Within a mean-field microkinetic model on r²SCAN+rVV10//rev-vdW-DF2 (worse than guessing on published processes), the Ru(DMBD)(CO)3/O2/H2 ABC-type thermal ALD process for Ru on Ru(0001) (doses: 10 Pa for 2 s then 100 Pa for 10 s then 100 Pa for 10 s, with 5 s purges, dmbd: 2,3-dimethylbutadiene) (remark: this model missed its lab check; the model has no sink for the precursor's carbon, so any that stays limits growth; self-limited growth) is found to have a net Ru GPC at 200 °C of 1.7 atoms/nm², a net Ru GPC at 300 °C of 3.0 atoms/nm² and a net Ru GPC at 400 °C of 3.0 atoms/nm².